DFT results

Nb4P5Ta [No. 187], ε_biax = -1% in the (0001) plane; DFT-PBEsol; lattice parameter along the a axis 3.255 Å; c-axis length 16.74 Å; theoretical density 7.651 g/cc; average nearest-neighbor distance ⟨dNN⟩ 2.515 Å; shortest Nb–X distance (X in the first shell) 2.513 Å; longest Nb–X distance (X = first-shell neighbor) 2.517 Å
Al2NbRu4Ti [No. 166], ε_biax = +1% in the (0001) plane; DFT (r2SCAN); lattice parameter along the a axis 4.359 Å; c-axis length 20.97 Å; theoretical density 8.649 g/cc; average nearest-neighbor distance ⟨dNN⟩ 2.603 Å; shortest Nb–X distance (X in the first shell) 2.625 Å; longest Nb–X distance (X = first-shell neighbor) 2.665 Å